AuCu3-type ScIn3 (space group Pm-3m), (111) surface, 5.1 Å film | revPBE | density of states within about 0.2 eV of the Fermi level 0.976 states/eV per atom
CuZnSSe (space group P3m1), (11-20) surface, 5.7 Å film | GGA-PBE | computed band gap 0.0 eV
L12 ScPt3, neutral N interstitial, 32-atom simulation cell, Pt-rich chemical potentials | GGA-PBE | defect formation energy 2.1 eV
HgMgTe2 (space group R3m), (11-20) surface, 9.2 Å film | r²SCAN | ionization energy 5.6 eV
orthorhombic MgW (space group Cmmm, no. 65), neutral Mg vacancy, (001)-oriented, in-plane biaxial strain of -1.5%, supercell size 36 atoms | GGA-PBEsol | mean outward shift of the defect site's first shell of neighbours -0.088 Å | largest shift of a host atom 0.411 Å
epsilon-TaN (space group P-62m, no. 189), (10-10) surface, 10.5 Å thin film | optB88-vdW | work function 3.6 eV; vs experiment: TaN (phase not stated): work function = 4.3 eV (film, approximate, gate metal)
α-Sn (space group Fd-3m), (111) surface, 15.1 Å film, hydrogen-capped | DFT-LDA (remark: doubtful) | density of states within about 0.2 eV of the Fermi level 0.026 states/eV per atom
half-Heusler TiNiSi, (1 1 0) surface, 9.8 Å thin film | MACE-MPA-0 (machine-learned potential) | surface energy 2.0 J/m2